formula & space group & method & remark & computed VBM–CBM gap [eV] \\
\hline
Ag2HgSnS3Te & Cm & r2SCAN50 & - & 3.2 \\
Ag2HgGeS3Te & Cm, No. 8 & GW (G0W0 from r2SCAN) & doubtful & 0.7 \\